PBEsol ΔSCF on r2SCAN+rVV10 geometries gives an F atom (bonded to C, and to Hf of the surface) of intact adsorbed hexafluoroacetylacetone (enol) on bare monoclinic-phase HfO2 (-111) substrate (coverage 0.76 per nm²) (remark: not checked against measurements; at best metastable, as a reacted form is lower) a core-level F 1s binding-energy shift (relative to F bonded to C in gaseous Hhfac, 1.32 Å from its heavy neighbour) of -1.51 eV.
HSE06 ΔSCF on r2SCAN+rVV10 geometries gives an F atom (in F2Si; bonded to Si; one of 2 alike) of reacted SiF2 (turned into F2HOSi (with OH from the slab, on Si)) on α-cristobalite SiO2(101) surface with 4.9 single silanol groups per nm² (coverage 0.61 per nm²) (remark: not checked against measurements; other products may be lower) a core-level F 1s binding-energy shift (relative to F bonded to Si in gaseous SiF2) of -0.73 eV.
HSE06 ΔSCF on r2SCAN+rVV10 geometries predicts that an F atom (bonded to W; one of 4 alike) of intact adsorbed WF6 on clean (0001)-oriented α-Al2O3 surface (coverage 0.73 per nm²) (remark: not checked against measurements; partly dissociated, with a bond stretched by over 18%; at best metastable, as a reacted form is lower; a bond of the surface opens; less sure, as electrons probably drifted into a level that the hole pulls down) has a core-level F 1s binding-energy shift (relative to F bonded to W in gaseous WF6) of -2.77 eV.